Computed values

formula, space group, case, theory, remark, result
the 180° domain wall on (10-10) in wurtzite CuI, -, "the zigzag inversion boundary IDB*, at -3% biaxial strain across the polar axis", LDA on r²SCAN+rVV10 geometries, not checked against measurements; a lower form on the path isn't counted, activation energy per unit area for moving the entire domain wall one step 209.3 mJ/m²
gaseous MoO2Cl2(py)⁺, -, "doublet, rearranged, cation of: dichlorodioxo(pyridine)molybdenum", ωB97X-D3(BJ), -, ZPE correction 2.791 eV
"V_O defect in amorphous In-Zn oxide, In/Zn = 1/1", -, "O environment 1In + 3Zn, 4-site mean, EF at the conduction band edge, with respect to ½O2", DFT-HSE06, a learned potential made the glass; not checked against measurements, defect formation energy E^f[X^q] for q = +2 2.86 eV
an O vacancy near the interface of amorphous SiO2 on amorphous InGaZnO4, -, 0.8 Å into the amorphous InGaZnO4 from interface 1, TASK, one site in one model; the glass itself may hold the carrier; a lower structure may be missing; the same calculation in HSE06 missed its lab check, +2/0 CTL referenced to the VBM of amorphous InGaZnO4 2.14 eV
fragmentation of the cyclic adsorbate CH(SiI)CHCHCHCH into Cp and SiI adspecies on the silicon-terminated (112) facet of tetragonal MoSi2, -, -, harmonic transition-state theory on r²SCAN+rVV10//rev-vdW-DF2, the same calculation in rev-vdW-DF2 missed its lab check on barriers, log₁₀ of the forward rate constant kf (s⁻¹) at 200 °C 2.7; log₁₀ of the forward rate constant kf (s⁻¹) at 300 °C 4.5; log₁₀ of the forward rate constant kf (s⁻¹) at 400 °C 5.8
the reaction 2 Mo(s) + NH3(g) → Mo2N(s) + 3/2 H2(g), -, -, r²SCAN+rVV10//rev-vdW-DF2, not checked against measurements, ΔE_rxn (electronic) -0.12 eV; reaction Gibbs energy at 200 °C with all gaseous species at partial pressures of 1 bar -0.61 eV; reaction Gibbs energy at 300 °C with all gaseous species at partial pressures of 1 bar -0.64 eV; reaction Gibbs energy at 400 °C with all gaseous species at partial pressures of 1 bar -0.69 eV
C40 Si2V, -, "single-crystalline, (0001) top surface, I ∥ [11-20], specularity parameter p = 0 at all surfaces", r²SCAN + a Boltzmann size-effect model, not checked against measurements; its bulk resistivity comes from a calculation that missed its lab check, "line resistivity at 295 K (5 nm CD, aspect ratio 1) 99.9 μΩ·cm; line resistivity at 295 K (10 nm CD, aspect ratio 1) 84.7 μΩ·cm; line resistivity at 295 K (20 nm CD, aspect ratio 1) 76.9 μΩ·cm"
second intermediate in the aqueous cleavage of the Si-O bond of Si(OH)2-O in the ring Si(OH)2O(SiH2O)4 (a cluster model of SiO2) by water, -, "3 further explicit waters, in pure water, associative path; at this point: adduct", ωB97M-V/SMD//B3LYP-D4, -, bond order (Wiberg) of the Si–O linkage to the departing fragment 0.48; net atomic charge of the silicon centre from intrinsic atomic orbitals 1.86 e; net atomic charge of the leaving O from IAO population analysis -0.97 e
"Cl-terminated Si(100)-(2×1), one Cl per surface dimer atom", -, "reaction MoO2Cl2 → MoO2Cl2(Cl)* (in which the surface's Si-Cl bond parts, with what it took from the surface in brackets), A = 1.18 nm² per cell", r²SCAN+rVV10, this method missed its lab check on barriers, energy barrier with respect to the adsorbed state 0.44 eV; ΔETS (vs. separated reactants) 0.14 eV
gas-phase dissociation Co(CO)2(NO)(CNMe)⁺ → Co(CO)2(CNMe)⁺ + NO, -, CNMe: methyl isocyanide, ωB97M-V//ωB97X-D3(BJ), not checked against measurements; far from the other functionals; spin-contaminated, energy of dissociation at 0 K 0.76 eV
an isolated pair of neutral Ir atoms, -, lowest electronic state found, scalar-relativistic r²SCAN, -, E(next) − E(lowest) for the electron configurations found at R = 2 Å 0.41 eV; E(next) − E(lowest) for the electron configurations found at R = 2.2 Å 0.22 eV
otherwise hydrogen-terminated diamond(111), -, "reaction H(g) + CH3* → CH2* + H2(g) (abstraction by a radical) at a surface C atom, H adsorbed on a neighbouring C atom, 0.88 nm² slab cell", HSE06-D3(BJ)//r²SCAN+rVV10 with a ωB97M-V cluster correction, not checked against measurements, "adsorption energy before reaction (negative if bound) 0.00 eV; net reaction energy including product desorption, from separated reactants to separated products -0.15 eV; product-complex energy relative to the separated reactants (products adsorbed, not yet desorbed) -0.20 eV; energy cost of desorbing the gaseous product from the surface 0.05 eV"
amorphous Si3N4 surface with 4.3 NH2 nm⁻² and 4.3 NH nm⁻², -, "dicarbonyl(methylcyclopentadienyl)(nitrosyl)molybdenum adsorbed, 10 Pa gas pressure, 1.16 nm² cell", transition-state theory on ωB97M-V//r²SCAN+rVV10, not checked against measurements; one patch of a glass that a learned potential made; the slab has a lower form, "log10 θeq of the intact molecule at 250 °C, neglecting reactions -5.6"
a stack of Al2O3 on cation-terminated In0.5Ga0.5As(001), -, "interface 1, the upper cation-terminated (001) face of In0.5Ga0.5As against Al2O3", TASK, one small model of the interface; the alloy is an ordered stand-in; the same calculation in HSE06 missed its lab check, energy by which the VBM of amorphous Al2O3 lies below the VBM of In0.5Ga0.5As 1.89 eV; conduction band step going from In0.5Ga0.5As up to amorphous Al2O3 3.40 eV
MoCl4/HCHO thermal ALD process for Mo on Mo(110), -, "doses: 10 Pa for 2 s then 100 Pa for 10 s, with 5 s purges", a mean-field microkinetic model on RPBE//rev-vdW-DF2 (worse than guessing on published processes), "this model missed its lab check; saturation is unsure, as dense layers rebuild the surface; no growth of Mo, with solid C favoured; that may be false, as this functional puts deposition too far uphill", net growth per cycle (GPC) of Mo at 400 °C 0.00 atoms/nm²
hexagonal NTa, "P-6m2, no. 187", "WC-type phase, stretched in the [0001] direction under uniaxial stress conditions", DFT-r2SCAN, this method missed its lab check; in r2SCAN an instability sets in before the peak, tensile σ_ideal (first true-stress peak) 121.0 GPa; ratio of theoretical strength to Young's modulus (σth/E) 0.149